At the r2SCAN+rVV10 level, CoNi3Cu2In2 (Fmmm) shows a net magnetic moment μ of 0.18 μB per atom.
At the r²SCAN level, Y2TiInN (P4/mmm) shows a net magnetic moment μ of 0.36 μB per atom.
According to HSE06, CaMnF6 (R-3m) (on the lattice of SrMnF6) has a net magnetic moment μ of 0.38 μB per atom.
At the r²SCAN level, copper chromium diselenide (R3m) (P = 15 GPa) shows a net magnetic moment μ of 0.75 μB per atom.